According to PBEsol ΔSCF on r2SCAN+rVV10 geometries, a surface Ni atom (bonded to 4 Si, and to C and Co of the adsorbate; 0.1 Å above the adsorbate-free surface's top heavy atom) beside intact adsorbed CoCp(CO)2 on bare NiSi(010), in the setting Pnma, whose b is the shortest axis (coverage 0.89 per nm²) (remark: its lab check passed, but had no case like this; the thin slab distorts; the surface is metastable, as it has a lower form; partly dissociated, with a bond stretched by over 18%) has a core-level Ni 2p3/2 binding-energy shift (relative to the substrate's own line) of -0.64 eV.